DFT-r2SCAN run on zircon (ZrSiO4), (V_Zr–P_Si) defect complex, charge -1 (remark: such values missed their lab check) finished: initial-state O 1s core-level binding energy shift relative to the pristine crystal for an atom 2.9 Å from the defect center (higher value of 2 inequivalent site types at that distance) = 1.85 eV, ΔE_B(Si 2p) w.r.t. perfect bulk (initial-state approx., 1 atom, 3.3 Å from defect center) = -0.79 eV, ΔE_B(O 1s) w.r.t. perfect bulk (initial-state approx., 1 atom, 3.6 Å from defect center) = 2.26 eV, ΔE_B(O 1s) w.r.t. perfect bulk (initial-state approx., 1 atom, 4.0 Å from defect center) = -1.22 eV, ΔE_B(Si 2p) w.r.t. perfect bulk (initial-state approx., 1 atom, 4.4 Å from defect center) = 0.03 eV, ΔE_B(Si 2p) w.r.t. perfect bulk (initial-state approx., 1 atom, 4.5 Å from defect center) = -0.16 eV
DFT-r2SCAN run on cubic C (space group Fd-3m, no. 227), (C_i–Si_C) defect complex, in its lowest form at each charge finished: Ω_rel for q = +1 with E_F at the valence-band maximum = 19.5 Å³, relaxation volume of the defect with charge +1, electron chemical potential at the CBM = 20.3 Å³, minimum dE_f/dε over defect orientations for biaxial tensile strain in the (001) plane, q = +1, E_F at the VBM = -1143 meV/%, upper bound over defect orientations of the formation energy change per unit tensile biaxial strain in the (001) plane, charge +1, Fermi level at VBM = -652 meV/%, lowest slope of formation energy vs. tensile strain among defect orientations, uniaxial stress along [110], charge +1, Fermi level at the valence band maximum = -598 meV/%, max ∂E_form/∂ε for [110] uniaxial stress, tension positive, maximum taken over orientations, charge state q = +1, ε_F = VBM = -274 meV/%
rev-vdW-DF2 run on bare Mo(110), band of the bend of SiH bonded to four Mo (2 modes per cell) at the reacting site after the step SiH2* → SiH* + H* (earlier: SiH4 dissociates at its bond to H, then the fragment gives H to the face), 1.1 nm² cell (remark: such values missed their lab check in r2SCAN+rVV10; the product may have lower forms) finished: intensity-weighted mean harmonic frequency = 443 cm⁻¹
LAK ΔSCF on r2SCAN geometries run on amorphous GaZnO_x (Ga/Zn = 1/1), Zn atom (neighbours O at 1.97, 2.00 and 2.00 Å; H at 1.57 Å; nearest metal Ga at 2.70 Å; 1.57 Å from the defect) at an O vacancy holding one H (charge -1; as H on metal; the missing O was bonded to 1 Ga and 3 Zn; nearest metals Zn at 1.7 Å, Ga at 1.7 Å, Zn at 1.8 Å, Zn at 2.1 Å and Zn at 3.7 Å) (remark: not checked against measurements; a learned potential made the glass; it may ionize in a larger cell; metals trap two of the electrons; without the cell's charged background, about 0.2 eV higher per unit of positive charge) finished: zinc 2p core-level binding energy minus its mean value in the film without defects = -0.18 eV